DFT results

We ran PBEsol on rescaled r²SCAN geometries on cleavage on the (100) plane of SiC (F-43m) (cut between atomic planes 1.09 Å apart, with Si outermost on one side and C on the other) (remark: not checked against measurements) and found that its peak cohesive stress in unrelaxed cleavage, approximated by the stress at r2SCAN's peak-stress opening is 84.8 GPa.
We ran r²SCAN on cleavage fracture on (111) planes in PbSe (No. 225) (interlayer spacing 1.78 Å at the cut, Se termination on one face and Pb on the other) (remark: not checked against measurements) and found that its maximum traction under rigid separation is 13.4 GPa and its displacement jump at peak traction is 0.96 Å.